Within PBEsol, monoclinic ordered Ga<sub>0.625</sub>Al<sub>0.375</sub>As<sub>0.25</sub>Sb<sub>0.75</sub> [Pm] (uniaxial [010] strain of +2.4%, laterally clamped) is found to have a strain energy E<sub>s</sub> of 4.293 meV atom⁻¹ and a uniaxial normal stress (compression negative) of 2.157 GPa.